DFT results

rev-vdW-DF2 run on H/Si(001)-(2×1) (fully covered apart from the reacting sites), band of the wag of SbH2 bonded to Ge (one mode per cell) at the reacting site after the step SbH3(g) → SbH2* + H* (at the two atoms of one dimer (bare Ge and bare Ge)), computational cell 2.4 nm² in area (remark: the product may have lower forms) finished: harmonic wavenumber = 482 cm-1
PBEsol run on the Zr vacancy on Si/Zr-terminated CrB-type ZrSi(001), ideal cut (remark: not checked against measurements; uses lower magnetic states in which it wasn't relaxed; this ideal face wouldn't be stable in equilibrium) finished: effective formation energy (against the bulk, stoichiometric crystal at 300 °C) = 0.72 eV
HSE06 run on zinc-blende ZnSe (F-43m), Si on Se's site finished: distance from the Si atom to its nearest neighbour, Zn (charge -1) = 2.31 Å, displacement of the Si atom from the lattice site (charge -1) = 0.09 Å, distance from the Si atom to its nearest neighbour, Zn (charge -2) = 2.29 Å, displacement of the Si atom from the lattice site (charge -2) = 0.04 Å
r2SCAN+rVV10 run on OH-terminated α-Al2O3(0001) with 15.3 bridging OH nm⁻², band of the bend of OH bonded to two Al (the 3rd highest in wavenumber of 4 such; 2 modes per cell) at the reacting site before the step O-H* + SiMe3Cl → O-SiMe3* + HCl, computational cell 1.4 nm² in area (remark: such values missed their lab check in r2SCAN+rVV10; less sure, as it couples to atoms that were held) finished: harmonic wavenumber (intensity-weighted mean) = 807 cm-1, harmonic wavenumber with D in place of H = 637 cm-1
PBEsol run on wurtzite GaN with Gd on 8.33% of the cation sites, (0001) film at +2% biaxial strain, one quasi-random Ga44Gd4N48 cell (remark: not checked against measurements) finished: longitudinal sound speed along c at open circuit = 6.99 km/s
PBEsol ΔSCF on r2SCAN+rVV10 geometries run on (0001)-oriented 4H-SiC with a single OH attached to every outermost silicon atom, N atom (in C8H26N4Zr; bonded to 2 C and Zr; one of 2 alike) of reacted Zr(NMe2)4 (turned into C8H26N4Zr (with H2 from the slab, on O)), adsorbate coverage of 1.02 per nm² (remark: not checked against measurements; an idealized termination; other products may be lower) finished: core-level N 1s binding-energy shift (relative to N bonded to 2 C and Zr in gaseous Zr(NMe2)4) = -0.43 eV
ωB97X-D3(BJ) run on gaseous Ru(CO)2(CNMe)⁺, doublet, cation of: dicarbonyl(methyl isocyanide)ruthenium finished: Hirshfeld charge on the Ru atom = 0.52 e, least positive Hirshfeld charge on one carbonyl ligand = 0.07 e, most positive Hirshfeld charge on one carbonyl ligand = 0.11 e, Hirshfeld charge on the methyl isocyanide ligand = 0.31 e, Hirshfeld spin population on the Ru atom = 0.98, lowest Hirshfeld spin population on one carbonyl ligand = 0.00
DD-PBE0 on HSE06 geometries run on ZnO, O(i) defect, charge +1, spin 1/2, about C1 symmetry, nucleus: Zn with 4 O at 1.92 to 2.10 Å, 2.1 Å from the atom with the most spin (remark: the isotropic part lacks core polarization) finished: isotropic ⁶⁷Zn hyperfine coupling a = -10.6 MHz, axial ⁶⁷Zn hyperfine coupling b (A∥ = a + 2b) = 2.75 MHz
rev-vdW-DF2 run on elementary step CCC* → C2* + C* on RuAl(100) with Al termination (remark: not checked against measurements) finished: reaction energy (each species adsorbed separately) = 0.07 eV
LDA run on anatase TiO2 with 2 In for Ti and 1 W for Ti in 8 formula units, lowest arrangement found, stress-free, space group P1, the ideal anatase cell's axes a ≤ b (remark: the same calculation in r2SCAN+rVV10 missed its lab check; the cell is polar, so this may be a frozen ferroelectric's response) finished: soft-mode frequency along a = 130 cm-1, soft-mode frequency along b = 42 cm-1, soft-mode frequency along c = 390 cm-1, soft-mode share of the ionic permittivity along a = 0.29, soft-mode share of the ionic permittivity along b = 0.32, soft-mode share of the ionic permittivity along c = 0.12
HISS run on Cl_O in low-density a-InGaZnO4 (5.24 g/cm³), O site originally coordinated by Ga (1.82 Å) and two In (2.15 and 2.19 Å) (remark: a learned potential made the glass; not checked against measurements; one site in one model; includes a lasting rearrangement of the glass) finished: transition level below conduction band (+1/-1) = -0.29 eV
r2SCAN+rVV10 run on free-standing (111) slab of monoclinic (P21/c) ZrO2 with 8 cation layers, surface loading of 4 H2O for every 49 Å² of each face (remark: not checked against measurements; sensitive to the arrangement of H; the k-mesh can miss a band edge) finished: ionisation energy (mean of both faces) = 6.42 eV, electron affinity (mean of both faces) = 2.21 eV, computed band gap (counting any surface states) = 4.21 eV
collision-limit rate theory on PW6B95-D3(BJ)//ωB97X-D3(BJ) run on gas-phase ligand-exchange pathway from Co(tmeda)Cl2 + BH3 to CoH(tmeda)Cl + BH2Cl, tmeda: tetramethylethylenediamine (remark: not checked against measurements; no saddle was found, and the real rate may be far lower) finished: log10 of an upper bound on the rate constant in cm³ molecule⁻¹ s⁻¹ (100 °C, high-pressure limit) = -19.7, log10 of an upper bound on the rate constant in cm³ molecule⁻¹ s⁻¹ (200 °C, high-pressure limit) = -17.2, log10 of an upper bound on the rate constant in cm³ molecule⁻¹ s⁻¹ (300 °C, high-pressure limit) = -15.5, log10 of an upper bound on the rate constant in cm³ molecule⁻¹ s⁻¹ (400 °C, high-pressure limit) = -14.3
ωB97M-V//ωB97X-D3(BJ) run on the gas-phase dissociation HfBr⁺ → Hf + Br⁺ (remark: not checked against measurements; includes a large, rough spin-orbit shift; spin-contaminated; an atom's spin-orbit lowering may be too small) finished: dissociation energy at 0 K = 9.05 eV
RPBE + transition-state theory with a kT/h prefactor run on O vacancy near the amorphous SiO2/β-Ga2O3(-201) interface, 1.0 Å into the β-Ga2O3 from interface 1, total charge 0, reaction: the O vacancy + H2 → 2 H on its cations (remark: one path at one site in one model; not checked against measurements) finished: log10 of the zero-point-corrected forward rate per second (at 125 °C) = -9.6, log10 of the zero-point-corrected forward rate per second (at 400 °C) = -0.2, log10 of the zero-point-corrected reverse rate per second (at 125 °C) = -5.2, log10 of the zero-point-corrected reverse rate per second (at 400 °C) = 2.4
B2GP-PLYP-D3(BJ)//ωB97X-D3(BJ) run on gas-phase dissociative electron attachment e⁻ + HfCl2(OMe)2 → HfCl(OMe)2⁻ + Cl (remark: not checked against measurements) finished: thermochemical threshold energy at 0 K = 4.72 eV
r2SCAN+rVV10 run on bare Rh(111), surface Rh atom (bonded to 9 Rh, and to O of the adsorbate; 0.1 Å above the adsorbate-free surface's top heavy atom; one of 2 alike) beside intact adsorbed MoO2Cl2, coverage 1.01 per nm² (remark: at best metastable, as a reacted form is lower) finished: shortest bond length Rh-Rh = 2.65 Å, longest bond length Rh-Rh = 2.77 Å, bond length Rh-O (to the adsorbate) = 2.09 Å
PBEsol at r2SCAN's lattice run on Si2N2O (Cmc21), C on N's site next to a vacancy of O, charge 0, C1 symmetry finished: mean distance from C to 3 Si neighbours (for the defect's C) = 1.826 Å
TASK on r2SCAN geometries run on Si (Fd-3m) with B on 0.781% of the Si sites (3.9×10²⁰ cm⁻³), periodic array of neutral dopants, at the undoped r2SCAN lattice, no spin-orbit coupling (remark: the same calculation in HSE06 missed its lab check) finished: optical effective mass of the holes = 0.315 m_e, unscreened plasma energy = 1.30 eV
rev-vdW-DF2 run on solid Zn(tmeda)(C8H4F3O2S)2 (C8H4F3O2S has SMILES O=C(C=C([O-])C(F)(F)F)c1cccs1), molecular solid, space group: P21/c, formula units per primitive cell: 4 finished: density = 1.570 g/cm³, lattice constant along the unique axis = 15.151 Å, lowest optical phonon wavenumber at Γ = 14 cm-1
transition-state theory on rev-vdW-DF2//r2SCAN+rVV10 run on bare (100) face of TiN, reaction Ru(tmm)(CO)3 → Ru(tmm)(CO)2* + CO* (Ru(tmm)(CO)3 = tricarbonyl(trimethylenemethane)ruthenium) at a full inhibitor layer of ethanol (bound by EtOH → C2H5O* + ½ H2; 6.7 per nm²), 1.78 nm² slab cell, gas phase at 10 Pa (remark: not checked against measurements; its electronic state is in doubt; with estimated vibrations) finished: Arrhenius activation energy of the reaction from the adsorbed state (250 °C) = 2.43 eV, log10 of the rate constant of the reaction from the adsorbed state in s⁻¹ (250 °C) = -12.1, log10 of the forward rate per site in s⁻¹, ignoring the reverse reaction (250 °C) = -23.2
r2SCAN run on In-Zn-O in the amorphous phase (In:Zn at. ratio 2:1), In atom (bonded to 5 O; to 4 O without the defect; 2.92 Å from the defect) at interstitial H (charge -1; as a hydroxyl; nearest metals In at 2.5 Å, Zn at 2.6 Å, In at 2.7 Å, In at 2.9 Å and In at 2.9 Å) (remark: not checked against measurements; a learned potential made the glass; it may ionize in a larger cell; metals trap two of the electrons, and in HSE06 such forms are almost never as stable as charge +1; includes a lasting rearrangement of the glass; without the cell's charged background, about 0.2 eV higher per unit of positive charge; with the core hole its sign may differ) finished: initial-state In 1s binding-energy shift (relative to its element's mean in the defect-free film) = 0.15 eV, initial-state In 1s binding-energy shift (relative to the same atom without the defect) = -0.09 eV
PBEsol run on MgO(100)-supported Sn_6 cluster (bare support), lowest-lying isomer found, unreacted with the support (remark: the same calculation in r2SCAN+rVV10 missed its lab check; the program warned about an electronic state) finished: binding energy per atom against free atoms (positive if bound) = 3.04 eV
rev-vdW-DF2 run on SiMe2Cl2 adsorbed on bare cubic TaN(100), distorted, coverage 0.65 per nm², reacted: split into SiC2H6Cl (on Ta) and Cl (on Ta), 1 Si-Cl bond opened (remark: the same calculation in r2SCAN+rVV10 missed its lab check; the thin slab distorts; the surface is metastable, as it has a lower form; other products may be lower) finished: reactive adsorption energy from the gas (negative if exothermic) = -2.78 eV
rev-vdW-DF2 run on NH2 on Si-terminated t-MoSi2(112), slab area 1.24 × 10⁻¹⁴ cm² per cell (remark: the surface itself rearranges; may be far too high, as forms that rebuild the surface were set aside) finished: work function (16.1 per nm²) = 2.52 eV, mean Bader charge per adsorbate (16.1 per nm²) = -0.79 e
scalar-relativistic ωB97M-V run on pair of neutral Be and Sc atoms in vacuum, lowest potential curve found, separated-atom asymptote set to zero (remark: not checked against measurements) finished: interaction energy (0.07 Å apart) = 10725.8 eV, interaction energy (0.1 Å apart) = 6353.1 eV, interaction energy (0.125 Å apart) = 4480.0 eV, interaction energy (0.15 Å apart) = 3327.1 eV, interaction energy (0.2 Å apart) = 2012.4 eV, interaction energy (0.25 Å apart) = 1295.4 eV
HSE06 run on argutite (GeO2), Ti(Ge) defect, global-minimum configuration found for each charge state (remark: the supercell may bias an open shell's anisotropy; not checked against measurements) finished: change in formation energy at a hydrostatic volume change of -1.5% (charge -1, Fermi level at the valence band top) = 143 meV, change in formation energy at a hydrostatic volume change of +1.5% (charge -1, Fermi level at the valence band top) = -136 meV, change in formation energy at -2% biaxial strain in the (001) plane (charge -1, Fermi level at the valence band top) = 197 meV, change in formation energy at +2% biaxial strain in the (001) plane (charge -1, Fermi level at the valence band top) = -122 meV, change in formation energy at -1% strain under uniaxial stress along [100] (charge -1, Fermi level at the valence band top) = 29 meV, change in formation energy at +1% strain under uniaxial stress along [100] (charge -1, Fermi level at the valence band top) = -16 meV
DD-r2SCAN run on wurtzite GaN (P63mc), F on N's site, net spin 1 μB at charge +1 and 0 μB at charge 0 (remark: one charge is never the lowest (negative U); such values missed their lab check) finished: vertical photoionization energy (electron release from charge 0) = 2.24 eV, vertical emission energy if radiative (hole capture at charge 0) = 1.45 eV
RPBE//rev-vdW-DF2 run on Ti(N(CH3)2) adsorbed on Si-terminated C54-TiSi2(111) (remark: the same calculation in rev-vdW-DF2 missed its lab check) finished: formation energy (against Ti(s), CH4(g), NH3(g) and H2(g)) = 1.03 eV
PBE0-D3(BJ)//ωB97X-D3(BJ) run on the gas-phase ion-pair formation e⁻ + SiFBr2 → SiFBr⁺ + Br⁻ + e⁻ (remark: not checked against measurements) finished: thermochemical threshold energy at 0 K = 8.72 eV
ωB97M-V/SMD//B3LYP-D4 run on first intermediate (IM1) of the aqueous Si(OSiH3)(OH)2-OSiH3 + HF reaction (Si–O cleavage, SiO2 cluster model), 1 further explicit water, etchant at 1 mol/L, associative path; at this point: adduct finished: Si-O Wiberg bond order (bond to the leaving group) = 0.69, intrinsic atomic orbital charge on the central Si = 1.93 e, intrinsic atomic orbital charge on the leaving O = -1.02 e, Si-F Wiberg bond order (new bond) = 0.51
r2SCAN run on additional ruthenium atom in the amorphous Cu50Ta50 matrix, relaxed from the largest voids, site-averaged (remark: a learned potential made the glass) finished: Bader charge of Ru (at rest) = -0.94 e, Bader volume of Ru (at rest) = 17.7 Å³, magnetic moment of Ru (at rest) = 0.0 μB, distance from Ru to its nearest atom (at rest) = 2.42 Å